Calculated properties

1. O at an interstitial site in a-Ga2O3, at a site where it rests at charge 0 as a peroxide ion, with O bonded to Ga at 1.93 Å, Ga at 2.05 Å, and O bonded to Ga at 1.85 Å, Ga at 2.02 Å, Fermi level at the conduction band minimum, against ½O2: r²SCAN (remark: a learned potential made the glass; not checked against measurements, and a related check on crystals missed; a single hole may be bound too weakly; one site in one model) defect formation energy E^f[X^q] for q = -1 -0.26 eV
2. SiBr2Cl adsorbed on Si/Ti-terminated C54-TiSi2(131) (axes a < b < c): rev-vdW-DF2 (remark: this method missed its lab check) formation energy with HCl(g), SiH4(g), HBr(g) and H2(g) as reference species -4.70 eV
3. atomic Co adsorbed on Co/Si-terminated CoSi(100): optB88-vdW//rev-vdW-DF2 (remark: the same calculation in rev-vdW-DF2 missed its lab check) formation energy relative to Co(s) 1.08 eV
4. amorphous indium gallium oxide (2:1 In:Ga) with one O replaced by N, at an O site originally bonded to Ga at 1.85 Å, In at 2.07 Å, In at 2.11 Å, Fermi level at the conduction band minimum, against ½N2 and ½O2: HISS (remark: a learned potential made the glass; not checked against measurements, and a related check on crystals missed; one site in one model; may include the glass's own relaxation) defect formation energy E^f[X^q] for q = +1 6.60 eV, defect formation energy E^f[X^q] for q = -1 3.98 eV
5. amorphous gallium zinc oxide (2:1 Ga:Zn) with one O replaced by F, at an O site originally bonded to Zn at 1.93 Å, Ga at 1.93 Å, Ga at 1.95 Å, Zn at 2.08 Å, Fermi level at the conduction band minimum, against ½F2 and ½O2: r²SCAN (remark: a learned potential made the glass; not checked against measurements; one site in one model; may include the glass's own relaxation) defect formation energy E^f[X^q] for q = +1 -0.40 eV, defect formation energy E^f[X^q] for q = -1 0.45 eV
6. CH3C(C)C(C)(CH3)O* on Ru(0001): RPBE//rev-vdW-DF2 (remark: the same calculation in rev-vdW-DF2 missed its lab check) formation energy referenced to gas-phase CH4, H2O and H2 7.58 eV
7. IrO* on Ir(111): optB88-vdW//rev-vdW-DF2 (remark: the same calculation in rev-vdW-DF2 missed its lab check) formation energy with Ir(s), H2O(g) and H2(g) as reference states 1.15 eV
8. CH3NHCH* on Cu(111): rev-vdW-DF2 (remark: this method missed its lab check) formation energy referenced to gas-phase CH4, NH3 and H2 2.72 eV